Computed values

Task: estimate the r2SCAN result for ReVBaO<sub>7</sub> [P2<sub>1</sub>].
Answer: ΔH<sub>f</sub> -2.47 eV/atom

Q: What does r2SCAN give for Mg3Hf4NbN8 [P-4m2]?
A: The ΔH<sub>f</sub> is -1.66 eV/atom.

Q: What does optB86b-vdW give for Bi<sub>3</sub>O<sub>10</sub>N<sub>2</sub> [P2]?
A: The ΔH<sub>f</sub> is -0.88 eV/atom.

Q: What does r²SCAN+rVV10 give for In<sub>3</sub>TlSe<sub>4</sub> [I422]?
A: The ΔH<sub>f</sub> is -0.61 eV/atom.

Task: estimate the r²SCAN+rVV10 result for AgBaKGeTe<sub>4</sub> [I222].
Answer: ΔH<sub>f</sub> -0.84 eV/atom

Experiment gives PbSeO4 (P21/c) a formation enthalpy of -609.2 kJ/mol (298 K).
Task: estimate the r²SCAN+rVV10 result for PbSeO4 [I41/amd].
Answer: ΔH<sub>f</sub> -1.04 eV/atom

Q: What does r2SCAN give for Hf3HgB4Bi [P3m1]?
A: The ΔH<sub>f</sub> is -0.69 eV/atom.

Q: What does r2SCAN give for GaBiO<sub>3</sub> [Cmc2<sub>1</sub>]?
A: The ΔH<sub>f</sub> is -1.65 eV/atom.